First-principles data

* cubic Li2Po [Fm-3m, cubic]: r²SCAN+rVV10 bulk modulus B 24 GPa
* monoclinic VCs2Br4F2 [C2/m, monoclinic]: r²SCAN+U+rVV10 formation energy -2.02 eV/atom
* monoclinic VDy2O5 [P21/c, monoclinic]: r²SCAN+U volume 13.4 A^3/atom
* C4H3KN2O4 [C2/c]: r²SCAN+rVV10 energy separation between the two highest valence bands 0.00 eV
* monoclinic Ag5KCl6 [C2/m, monoclinic]: DFT-r2SCAN hole effective mass m_h* at 7° to the [10−1] axis 1.0 mₑ, hole effective mass m_h* at 7° to the [101] axis 2.6 mₑ, m_h* (∥ b) 3.5 mₑ
* triclinic KLiSeO3·2H2O [P1, triclinic]: DFT-r2SCAN energy separation between the two highest valence bands 0.55 eV
* tetragonal Pd4CaAs3 [P4/mmm, tetragonal]: DFT-r2SCAN reflectance at 450 nm 37 %, reflectance at 550 nm 43 %, reflectance at 633 nm 43 %, reflectance at 650 nm 44 %
* orthorhombic Zn5Pd4Ru [Pmmm, orthorhombic]: DFT-r2SCAN volume 13.8 A^3/atom
* tetragonal ZnCuCs2Cl6 [I4/mmm, tetragonal]: r²SCAN+U+rVV10 Cl 3p PDOS per atom integrated over occupied states 5.7, mean energy of the filled chlorine 3p states measured from the valence band edge -1.58 eV
* monoclinic PaNaGeO5 [C2/c, monoclinic]: r²SCAN+SOC band gap E_g including spin-orbit coupling (r2SCAN) 3.43 eV
* monoclinic C2H12FN6O3P [Cm, monoclinic]: r²SCAN+rVV10 hull distance 12 meV/atom, cohesion energy 4.21 eV/atom, theoretical density 1.53 g/cm^3
* Sc2MgCSb [P4/mmm]: DFT-r2SCAN volume 18.0 A^3/atom
* monoclinic Ti2Gd3NaSb2O14 [C2/m, monoclinic]: DFT-r2SCAN formation energy -2.93 eV/atom
* La2Pt8As [Amm2]: DFT-r2SCAN mean Bader effective charge Q_B of La 1.77 e, mean Bader effective charge Q_B of Pt -0.47 e, mean Bader effective charge Q_B of As 0.20 e
* tetragonal GaIr4Sc2Si3 [P-4m2, tetragonal]: DFT-r2SCAN computed band-gap energy 0.00 eV
* tetragonal ZnRh6Mo [P4/mmm, tetragonal]: DFT-r2SCAN distance between the nearest molybdenum and rhodium atoms 2.67 Å, closest Rh–Rh contact distance 2.67 Å, distance between the nearest rhodium and zinc atoms 2.70 Å